Calculated properties

1. film of fcc Ni(110) on cubic FeNi3(110), lattice match 3: r2SCAN+rVV10 separation work 5.88 J/m2, shortest nearest-neighbor distance across the interface 2.43 Å, Φ(film) − Φ(substrate) 0.217 eV
2. Os(0001)–1L PbI2 interface: r2SCAN+rVV10 with HSE06 band edges (remark: the sheet didn't stay whole; this method failed a lab check: a barrier's change between two contacts, against spectra) φBp 2.08 eV
3. film of rock-salt LaBi(100) on tetragonal Ba2Nb5O9(001): r2SCAN+rVV10 separation work 0.990 J/m2, shortest nearest-neighbor distance across the interface 2.69 Å, Φ(film) − Φ(substrate) 0.708 eV
4. amorphous Hf0.8In0.2O1.9/GaN interface: r2SCAN with hybrid band edges (remark: a learned potential made the glass; this method failed a lab check: barrier for electrons) conduction band offset (insulator relative to the semiconductor) 0.643 eV
5. film of cubic HfO2(111) on perovskite SrBiO3(011), lattice match 2: r2SCAN+rVV10 separation work 0.852 J/m2, shortest nearest-neighbor distance across the interface 1.93 Å, dipole-induced potential shift at the interface 1.15 eV
6. vertical WTeSe/MgAl2Se4 heterostructure of monolayers: HSE06 with r2SCAN's spin-orbit shift calculated bandgap of the bottom layer 2.10 eV, calculated bandgap of the top layer 1.49 eV
7. film of bcc Mo(110) on zircon-type ZrSiO4(110): r2SCAN+rVV10 shortest nearest-neighbor distance across the interface 2.08 Å, dipole-induced potential shift at the interface 0.0879 eV
8. film of tetragonal Ta5Si3(101) on orthorhombic CrB(021), lattice match 2: r2SCAN+rVV10 separation work 5.39 J/m2, shortest nearest-neighbor distance across the interface 2.33 Å, Φ(film) − Φ(substrate) -0.494 eV
9. Mn3FeCo4 (P4/mmm): DFT-r2SCAN mass per unit volume 8.25 g/cc, signed distance to the hull of all other phases (positive above) 48 meV/atom, crystal binding energy relative to isolated atoms 4.31 eV per atom, total DOS at the Fermi energy 0.64 per eV per atom
10. film of rhombohedral CdCN2(01-12) on hexagonal GaN(11-20): r2SCAN+rVV10 separation work 0.859 J/m2, shortest nearest-neighbor distance across the interface 1.98 Å, dipole-induced potential shift at the interface -0.593 eV
11. fcc Au(100) on orthorhombic Na2PtO2(011), lattice match 4: r2SCAN+rVV10 with HSE06 band edges (remark: this method failed a lab check: a barrier's change between two metals on one substrate) φBn 2.37 eV, φBp 0.814 eV
12. film of tetragonal SnO(001) on orthorhombic LaAsTe(100): r2SCAN+rVV10 separation work 0.426 J/m2, shortest nearest-neighbor distance across the interface 3.45 Å, dipole-induced potential shift at the interface 1.28 eV
13. Pm-3m CsPbBr3(110) on I-42d CuGaS2(101): r2SCAN+rVV10 separation work 0.501 J/m2, shortest nearest-neighbor distance across the interface 2.42 Å, dipole-induced potential shift at the interface -0.752 eV
14. film of bcc Ta(110) on scheelite CaWO4(001), lattice match 2: r2SCAN+rVV10 (remark: this method failed a lab check: work of separation) separation work 1.92 J/m2
15. Sc4Al2O (I4/mmm): DFT-r2SCAN mass per unit volume 3.06 g/cc, signed distance to the hull of all other phases (positive above) 119 meV/atom, crystal binding energy relative to isolated atoms 4.87 eV per atom, total DOS at the Fermi energy 0.17 per eV per atom
16. film of orthorhombic Pt2Ge3(100) on bcc W(110): r2SCAN+rVV10 separation work 3.98 J/m2, shortest nearest-neighbor distance across the interface 2.48 Å, Φ(film) − Φ(substrate) -0.246 eV
17. ZrO2-terminated BaZrO3(001) covered by CuZn(110): r2SCAN+rVV10 interface distance d_int 2.47 Å
18. film of tetragonal MgF2(110) on tetragonal MgH2(110): r2SCAN+rVV10 separation work 1.52 J/m2, shortest nearest-neighbor distance across the interface 1.95 Å, dipole-induced potential shift at the interface 0.412 eV
19. Fm-3m NbN(100) on Cmce BaSiN2(010): r2SCAN+rVV10 with HSE06 band edges (remark: this method failed a lab check: a barrier's change between two metals on one substrate) φBn 3.58 eV, φBp 0.556 eV
20. La2Ga6Al (Amm2): DFT-r2SCAN average volume per atom 23.0 Å^3/atom
21. fcc Au(110) on cubic Rb2O(110), lattice match 3: r2SCAN+rVV10 with HSE06 band edges (remark: this method failed a lab check: a barrier's change between two metals on one substrate) φBn 2.11 eV, φBp 0.632 eV
22. film of bcc Li(100) on orthorhombic SrSn(010), lattice match 2: r2SCAN+rVV10 separation work 0.667 J/m2, shortest nearest-neighbor distance across the interface 2.78 Å, Φ(film) − Φ(substrate) 0.955 eV
23. bilayer CrO2F2: r2SCAN+rVV10 interfacial work of separation 0.255 J/m2, tangential stiffness 39.9 GPa/nm, vertical separation Δz from the lower layer's top atom to the upper layer's bottom atom 1.21 Å
24. polar orthorhombic hafnia-type HfO2(100) covered by Ta(110): r2SCAN+rVV10 with HSE06 band edges φBn 1.75 eV